compound  space group  case  method  remark  result
GaNbO4  Cmcm  -  r²SCAN+D3(BJ)  without LO-TO splitting  top zone-centre optical mode 918 cm^-1
ordered Hf0.5Ti1.5C  Pm, No. 6  -  HSEsol  -  calculated bandgap 0.00 eV
RbKScF5  Pmmm  -  HSE06  -  calculated minimum direct band gap 8.473 eV
MgSc2SnO6  R3, No. 146  -  MACE-MPA-0 (machine-learned potential)  without LO-TO splitting  top zone-centre optical mode 617 cm^-1
Ba2ScLiO4  P4/mmm  -  PBEsol  -  atomic volume 16.7 Å³ per atom
La2AsTe  R-3m  +0.5% biaxial strain in the (11-20) plane  r²SCAN+SOC  -  atomic volume 32.1 Å³ per atom
CsK4ClI4  Immm, No. 71  -  PBEsol  -  B_0 12 GPa
Ag2MgGeS2Se2  Fmm2, No. 42  -  PET-OMAD-S (machine-learned potential)  -  atomic volume 23.4 Å³ per atom